Task: estimate the r²SCAN+rVV10 result for the I41/amd titanium dioxide (112)/P63mc zinc oxide (11-20) interface.
Answer: work of separation per unit area 1.63 J/m^2, closest atomic contact across the interface 1.91 Å and interface dipole (ID) 1.20 eV

Task: estimate the r²SCAN+rVV10 result for the Fm-3m titanium nitride (100)/C2/m zinc pyrovanadate (021) interface.
Answer: closest atomic contact across the interface 1.88 Å and interface dipole (ID) -2.72 eV

Task: estimate the r²SCAN result for zirconia with a crystalline Ni3Ta metal gate, interfacial oxygen 2 nm⁻² (remark: a learned potential made the glass; this method failed its lab check).
Answer: effective work function 4.126 eV

Task: estimate the r²SCAN result for NiSi2(001)/Si(001) interface with Bi substituted for Si (0.84×10¹⁴ atoms/cm²) (remark: an idealized interface; this method failed its lab check).
Answer: E_seg (from bulk Si) -0.22 eV and segregation energy from bulk NiSi2 -1.61 eV

Q: What does r²SCAN+rVV10 give for the Pnma yttrium orthoaluminate (110)/P63/mmc titanium(0001) interface, which rearranged (remark: this method missed its lab check)?
A: The bulk static dielectric constant of the film material along the film normal is 16.0 and the ion-clamped dielectric constant of the film's bulk crystal perpendicular to the film plane is 3.86.

Q: What does r²SCAN+rVV10 give for Fm-3m TaC(100) on P63/mcm Ti5Si3(10-10)?
A: The work of separation per unit area is 3.65 J/m^2, the closest atomic contact across the interface is 2.08 Å and the CPD is -0.01 eV.

Task: estimate the r²SCAN with HSE06 band edges result for largely disordered Cu3Lu on amorphous ZrO2 with 7 O/nm² between them (remark: a learned potential made the glass; doubtful).
Answer: p-type SBH 4.053 eV

Q: What does HSE06 give for Zr impurity at the Ni site of the NiGe(010)/Ge(001) heterointerface (1.55×10¹⁴ atoms/cm²) (remark: another sort of site lies lower; a lone dopant may differ; an idealized interface; the same calculation in r2SCAN failed its lab check)?
A: The energy difference ΔE (Ni site in the 2nd NiGe atomic plane minus main interfacial site) is 0.00 eV, the relative energy ΔE at the substitutional Ge site in the third atomic layer of NiGe (main interface site taken as zero) is -0.07 eV and the energy difference ΔE (Ni site in the bulk-like region of NiGe minus main interfacial site) is 1.49 eV.

Task: estimate the r²SCAN+rVV10 with HSE06 band edges result for the gallium(010)/monolayer arsenene junction (remark: the sheet didn't stay whole; this method failed a lab check: a barrier's change between two contacts, against spectra).
Answer: n-type SBH 0.718 eV and p-type SBH 1.387 eV

Task: estimate the r²SCAN+rVV10 result for monolayer ZrSeS stacked on monolayer PtTeS.
Answer: adhesion energy 14.40 meV Å⁻², interlayer distance d 3.24 Å and interfacial dipole shift -0.067 eV

Q: What does r²SCAN+rVV10 with HSE06 band edges give for the R-3m AgScO2(0001)/R3m molybdenum disulfide (0001) interface?
A: The ΔEv (AgScO2 relative to MoS2) is 0.53 eV and the ΔEc (AgScO2 relative to MoS2) is 2.65 eV.

Task: estimate the r²SCAN+rVV10 with HSE06 band edges result for P63cm YInO3(11-20) on I-42d CdGeAs2(100).
Answer: ΔEv (YInO3 relative to CdGeAs2) -2.65 eV and ΔEc (YInO3 relative to CdGeAs2) 0.47 eV

Q: What does r²SCAN+rVV10 with HSE06 band edges give for zirconia(101) (tetragonal zirconia type) covered by nickel(001)?
A: The n-type SBH is 1.81 eV.
As measured, Ni on ZrO2 has a Schottky barrier for electrons of 3.2 eV (ALD film on (100) Si, internal photoemission).

Q: What does r²SCAN give for a LaZn5/zinc oxide (10-10) stack?
A: The interface energy is -0.43 J/m^2.

Q: What does r²SCAN with HSE06 band edges give for a NbCrN/β-Ga2O3(100) stack (remark: this method failed its lab check)?
A: The n-type SBH is 0.80 eV and the p-type SBH is 3.39 eV.

Task: estimate the HSE06+SOC result for MgS1−xTex (x = 0.125)/germanium (substrate: Ge(110)) (remark: this method failed a lab check: barrier for electrons).
Answer: ΔEc (Ge relative to MgS0.875Te0.125) -0.451 eV

Q: What does r²SCAN+rVV10 with HSE06 band edges give for X1 oxyorthosilicate-structured lanthanum oxyorthosilicate (100) covered by titanium nitride (001)?
A: The n-type SBH is 1.75 eV.

Q: What does r²SCAN give for a Zr5Si3/silicon(001) stack, with segregated Ca?
A: The interface energy is 0.70 J/m^2.

Q: What does r²SCAN+rVV10 give for Sr-terminated orthorhombic perovskite-structured strontium zirconate (101) covered by tungsten(110) (remark: this method failed a lab check: a work of adhesion's change between two substrates)?
A: The interface separation energy is 1.21 J/m^2, the metal–substrate work of adhesion Wa (not exceeding 2σ_metal) is 1.21 J/m^2 and the wetting angle is 134 deg.

Task: estimate the r²SCAN with hybrid band edges result for the Al0.5Ta0.5O1.45N0.36/4H-SiC heterojunction (remark: a learned potential made the glass; this method failed a lab check: barrier for electrons).
Answer: conduction-band offset ΔEc (Al0.5Ta0.5O1.45N0.36 relative to 4H-SiC) 0.011 eV

Q: What does r²SCAN+rVV10 give for the R-3c gallium oxide (0001)/Im-3m tungsten(111) interface (remark: this method missed its lab check)?
A: The out-of-plane ε∞ of the film is 3.99.

Q: What does r²SCAN give for a Zr3Co/zinc oxide (000-1) stack?
A: The interface energy is -4.80 J/m^2.

Task: estimate the r²SCAN with HSE06 band edges result for a Zr2Ni/cadmium sulfide (0001) stack (remark: this method failed its lab check).
Answer: n-type SBH -0.33 eV and p-type SBH 2.50 eV

Task: estimate the r²SCAN+rVV10 with HSE06 band edges result for the C2/c tantalum pentoxide (100)/F-43m silicon carbide (110) interface.
Answer: ΔEv (Ta2O5 relative to SiC) -1.91 eV and ΔEc (Ta2O5 relative to SiC) 0.56 eV